First-principles data

formula  space group  case  method  remark  result  experiment
Ge1 Ni2 Si1 Ta2  No. 26  -  MACE-MPA-0 (machine-learned potential)  -  Voigt–Reuss–Hill shear modulus 89.63 GPa; Young's modulus E in the Hill approximation 237.2 GPa; isotropic Poisson ratio (VRH) 0.323; aggregate compressional wave velocity V$_P$ 5.438 km/s; transverse wave speed c$_T$ in a polycrystalline solid 2.778 km/s; Θ$_D$ (elastic) 386.1 K  -
As2 Ca2 Cs1 K1  No. 99  -  DFT-LDA  -  electron band mass 0.22 mₑ  -
C$_{18}$H$_8$N$_4$O$_2$  No. 12  -  rVV10  doubtful  electron band mass 1.32 mₑ  -
Ag1 Pt6 Ti1  No. 123  -  DFT (PBEsol)  -  formation energy -0.47 eV/atom  -
As1 Cs1 Na2 O4  No. 121  -  r2SCAN meta-GGA  -  volume 16.8 Å^3/atom  -
C1 Se2  No. 60  -  r2SCANh  -  calculated bandgap energy 2.78 eV  -
S1 Se2  No. 4  -  GLLB-SC  doubtful  electron band mass 0.76 mₑ  -
Pb5 Se4 Te1  No. 156  -  HSE06 hybrid DFT  -  calculated bandgap energy 1.18 eV  -
Ti3Ru  Pm-3n  -  PET-MAD-S 1.6 (machine-learned potential)  -  volume 15.7 Å^3/atom  -
GaB2NP2  P3m1  on the lattice of GaB2NAs2  HSE06 hybrid DFT  -  calculated bandgap energy 1.47 eV  -
A15 Mo3Ge  Pm-3n  -  DFT (PBEsol)  -  lattice parameter a 4.906 angstrom; theoretical density 10.14 g/cm³; avg. NN distance r$_{NN}$ 2.525 angstrom  a = 4.933 Å (A15), density 9.7 g/cm³ (cubic)
Ge2 Pb3 Sn1  No. 119  -  r2SCAN meta-GGA  doubtful: two programs disagree under PBEsol  isotropic Poisson ratio (VRH) 0.321; transverse wave speed c$_T$ in a polycrystalline solid 1.508 km/s; Θ$_D$ (elastic) 155.2 K  -
C4 Nb1 Si1 Zr2  No. 156  -  r2SCAN meta-GGA  -  formation energy -0.18 eV/atom  -
D024 TiPt$_3$  -  -1% isotropic strain within the (0001) plane  r2SCAN meta-GGA  -  lattice parameter a 5.500 angstrom; cell parameter along the c axis 9.120 angstrom; theoretical density 17.60 g/cm³; avg. NN distance r$_{NN}$ 2.749 angstrom; minimum distance from Pt to its nearest neighbors 2.746 angstrom; longest Pt bond length in the first coordination shell 2.780 angstrom  unstrained TiPt3 (D0_24, Ni3Ti type, P63/mmc): a = 5.52, c = 9.029 Å
MoAlO2  R-3m  at 16 GPa  HSE06 hybrid DFT  -  near-Fermi-level density of states (DOS, window half-width ≈ 0.2 eV) 0.168 states/eV per atom; average v$_F$ 9.259 10⁵ m/s  -
Ag1 Cd1 Sr2  No. 11  -  PET-OMat-S (machine-learned potential)  without LO-TO splitting  highest Γ-point phonon frequency 112 cm^-1  -